DFT results

According to HSE06, ZnNiZrSi2 (I-4m2, no. 119) has an enthalpy of formation of -0.58 eV per atom. At the SevenNet-l3i5 (machine-learned potential) level, ZnHgSSe (Cm, no. 8) shows an enthalpy of formation of -0.43 eV per atom. At the HSE06 level, TiLaP2 (R-3m, no. 166) (remark: doubtful: it includes the strain energy of another functional's geometry) shows an enthalpy of formation of -1.40 eV per atom. According to HSE06, TaLiTe2 (P6_3/mmc, no. 194) has an enthalpy of formation of -0.68 eV per atom. According to PET-MAD-S 1.6 (machine-learned potential), ScYSe (P4/nmm, no. 129) has an enthalpy of formation of -1.20 eV per atom. According to SevenNet-l3i5 (machine-learned potential), PtEu2 (Fm-3m, no. 225) has an enthalpy of formation of -0.82 eV per atom. At the LDA level, RbKNaSb (P63mc) shows an enthalpy of formation of -0.47 eV per atom. According to HSE06, Ag2I4BrCl (Pm, no. 6) has an enthalpy of formation of -0.35 eV per atom. At the SCAN+rVV10 level, SnCa4GeS6 (C2/m, no. 12) (remark: doubtful: it includes the strain energy of another functional's geometry) shows an enthalpy of formation of -1.76 eV per atom. At the r²SCAN-L level, SnIn4Ca5 (P4/mmm, no. 123) (remark: doubtful: it includes the strain energy of another functional's geometry) shows an enthalpy of formation of -0.53 eV per atom. At the r2SCAN level, Rh7Ag (R-3m, no. 166) shows an enthalpy of formation of 0.06 eV per atom. According to PBEsol, V3WO8 (Immm, no. 71) has an enthalpy of formation of -2.38 eV per atom.